Computed values

Task: estimate the r²SCAN+U+rVV10 result for AgNi2CoO6 [C2/m].
Answer: elastic shear modulus 40 GPa and Young modulus 106 GPa

Task: estimate the r²SCAN+rVV10 result for In4Se3S3 [I-4m2].
Answer: D_calc 5.08 g/cm^3, energy relative to the most stable decomposition products 17 meV atom⁻¹ and atomization energy per atom 3.50 eV atom⁻¹

Task: estimate the an independent-particle absorption spectrum (r²SCAN, shifted to HSE06's gap) result for Sr2SbAs3O12 [P-31m] (gap: HSE06, wavelength: 589, thickness: 500).
Answer: calculated offset of the absorption edge above Eg 0.54 eV, RI at 589 nm 1.80 and refractive-index anisotropy at 589 nm 0.047

Task: estimate the DD-r²SCANH with spin-orbit coupling result for CaInP12ON21 [P21/m].
Answer: calculated E_gap 4.28 eV

Task: estimate the DFT (r2SCAN) result for CoInGa2(BO3)4 [R-3].
Answer: formation energy per atom -2.20 eV atom⁻¹

Task: estimate the DFT (r2SCAN) result for WRh2Zn [Fm-3m] (remark: the magnetic order is undecided).
Answer: total magnetic moment per atom 0.25 μ_B/atom

Q: What does hybrid DFT (HSE06) give for SnTeO4F2 [P-421m]?
A: The calculated E_gap is 3.38 eV.

Task: estimate the hybrid DFT (HSE06) result for ZnSiO3 ilmenite.
Answer: calculated direct gap Eg^dir 6.17 eV